With DFT (r2SCAN), we obtain for KLiNb$_2$O$_6$ [R3] a calculated density of 4.34 g/cm^3, a signed distance to the hull of all other phases (positive above) of 57 meV per atom and an E$_{coh}$ per atom of 5.96 eV atom⁻¹.
With DFT (r2SCAN), we obtain for LaOs$_3$Si$_2$ [P6/mmm] a calculated density of 12.57 g/cm^3, a signed distance to the hull of all other phases (positive above) of 196 meV per atom, an E$_{coh}$ per atom of 6.71 eV atom⁻¹ and a density of states at the Fermi level of 0.61 per eV per atom.
Calculations on Sn$_2$TaMoS$_4$ [P-6m2] with rev-vdW-DF2 yield a calculated density of 6.40 g/cm^3, a signed distance to the hull of all other phases (positive above) of 55 meV per atom and a density of states at the Fermi level of 0.46 per eV per atom.
Calculations on LaZrN$_2$ [R-3m] with r2SCAN+rVV10 yield a calculated density of 7.38 g/cm^3, a signed distance to the hull of all other phases (positive above) of -39 meV per atom, an E$_{coh}$ per atom of 6.79 eV atom⁻¹ and a density of states at the Fermi level of 0.27 per eV per atom.
With DFT-PBEsol, we obtain for Mg$_6$AuGa$_2$ [P-62m] a calculated density of 4.55 g/cm^3 and a density of states at the Fermi level of 0.37 per eV per atom.
Calculations on HgSn$_2$S$_5$ [P2$_1$/m] with r2SCAN+rVV10 yield a calculated density of 5.47 g/cm^3, a signed distance to the hull of all other phases (positive above) of 115 meV per atom and an E$_{coh}$ per atom of 3.22 eV atom⁻¹.
With r2SCAN+D4, we obtain for Sb$_2$OS$_2$ [P2$_1$/m] a calculated density of 5.05 g/cm^3. Measurements on Sb2OS2 (kermesite, P-1) find a density of 4.68 g/cm³.
With DFT (r2SCAN), we obtain for Heusler ScCu2Ga [Fm-3m] a calculated density of 6.97 g/cm^3, a signed distance to the hull of all other phases (positive above) of 21 meV per atom, an E$_{coh}$ per atom of 4.06 eV atom⁻¹ and a density of states at the Fermi level of 0.32 per eV per atom.
Calculations on Be4IBrF6 [Cm] with DFT-PBE yield a calculated density of 2.64 g/cm^3, a signed distance to the hull of all other phases (positive above) of 29 meV per atom and an E$_{coh}$ per atom of 4.66 eV atom⁻¹.
With DFT (r2SCAN), we obtain for NaTbSi2O6 [P-1] a calculated density of 3.93 g/cm^3 and a signed distance to the hull of all other phases (positive above) of 1 meV per atom.
With DFT (r2SCAN), we obtain for NaDyPb$_2$ [Fm-3m] a calculated density of 8.95 g/cm^3, a signed distance to the hull of all other phases (positive above) of 107 meV per atom and a density of states at the Fermi level of 0.49 per eV per atom.
With DFT (r2SCAN), we obtain for Ba3CaPt [R3m] a calculated density of 4.30 g/cm^3, a signed distance to the hull of all other phases (positive above) of 92 meV per atom, an E$_{coh}$ per atom of 3.17 eV atom⁻¹ and a density of states at the Fermi level of 0.57 per eV per atom.
Calculations on SbAsP$_2$ [Cm] with r2SCAN+rVV10 yield a calculated density of 4.59 g/cm^3 and an E$_{coh}$ per atom of 3.15 eV atom⁻¹.
Calculations on InSbO4 [I41md] with r2SCAN+rVV10 yield a calculated density of 6.83 g/cm^3, a signed distance to the hull of all other phases (positive above) of 40 meV per atom and an E$_{coh}$ per atom of 4.56 eV atom⁻¹. In experiments on InSbO4 (monoclinic), the density is 6.89 g/cm³.
Calculations on MoB$_2$ [P6$_3$/mmc] with DFT (r2SCAN) yield a calculated density of 6.81 g/cm^3, a signed distance to the hull of all other phases (positive above) of 104 meV per atom and a density of states at the Fermi level of 0.17 per eV per atom. When MoB2 (hexagonal, P6/mmm) is measured, the density is 7.8 g/cm³.
With DFT (r2SCAN), we obtain for Al$_3$BC [P6$_3$/mmc] a calculated density of 2.85 g/cm^3 and an E$_{coh}$ per atom of 5.11 eV atom⁻¹.
With r2SCAN+rVV10, we obtain for CaSi$_2$H$_4$I$_2$ [C2/m] a calculated density of 3.05 g/cm^3, a signed distance to the hull of all other phases (positive above) of 39 meV per atom and an E$_{coh}$ per atom of 3.25 eV atom⁻¹.
With r2SCAN+rVV10, we obtain for Zr$_4$PdAl [I422] a calculated density of 6.79 g/cm^3, an E$_{coh}$ per atom of 5.76 eV atom⁻¹ and a density of states at the Fermi level of 1.012 per eV per atom.
With DFT (r2SCAN), we obtain for Cu$_2$Bi$_2$Te [P-3m1] a calculated density of 8.06 g/cm^3, a signed distance to the hull of all other phases (positive above) of 91 meV per atom, an E$_{coh}$ per atom of 2.93 eV atom⁻¹ and a density of states at the Fermi level of 0.138 per eV per atom.
With DFT (r2SCAN), we obtain for Ti$_2$RhH$_2$ [I4/mmm] a calculated density of 6.57 g/cm^3, a signed distance to the hull of all other phases (positive above) of 31 meV per atom, an E$_{coh}$ per atom of 4.52 eV atom⁻¹ and a density of states at the Fermi level of 0.58 per eV per atom.
Calculations on TlPbTe$_2$F$_2$ [P2$_1$/m] with r2SCAN+rVV10 yield a calculated density of 7.19 g/cm^3, a signed distance to the hull of all other phases (positive above) of 87 meV per atom, an E$_{coh}$ per atom of 3.34 eV atom⁻¹ and a density of states at the Fermi level of 0.13 per eV per atom.
With r2SCAN+rVV10, we obtain for B1 LaN a calculated density of 6.86 g/cm^3 and an E$_{coh}$ per atom of 6.10 eV atom⁻¹. Experiment gives it a density of 6.85 g/cm³ (cubic, theoretical density) and a cohesive energy of 1205 kJ/mol (heats of formation).
Calculations on Y2Cd14Zn3 [R-3m] (no spin) with DFT (r2SCAN) yield a calculated density of 8.17 g/cm^3, an E$_{coh}$ per atom of 1.61 eV atom⁻¹ and a density of states at the Fermi level of 0.255 per eV per atom.
With DFT (r2SCAN), we obtain for HoAu4 [I4/m] a calculated density of 16.72 g/cm^3, a signed distance to the hull of all other phases (positive above) of -17 meV per atom and a density of states at the Fermi level of 0.29 per eV per atom.